{"compound": "AlAs", "space_group": "F-43m", "system": "slip by 1/2[1-10] on (111), in the shuffle set, under 3% compressive strain along the plane's normal, counting the work against that constant stress", "method": "DFT (r2SCAN)", "remark": "not checked against measurements", "unstable SFE with out-of-plane relaxation only [mJ/m²]": 1255, "normalized displacement at the GSFE curve maximum, with atoms relaxed only normal to the fault plane": 0.5, "peak restoring shear stress from the GSFE curve, normal-only relaxation [GPa]": 10.54}
{"compound": "SiC", "space_group": "#216", "system": "slip by 1/2[1-10] on the (111) plane, on the shuffle plane, 3% out-of-plane stretch, constant-stress work term included", "method": "DFT (r2SCAN)", "remark": "not checked against measurements", "unstable SFE with out-of-plane relaxation only [mJ/m²]": 3933, "normalized displacement at the GSFE curve maximum, with atoms relaxed only normal to the fault plane": 0.5, "peak restoring shear stress from the GSFE curve, normal-only relaxation [GPa]": 41.68}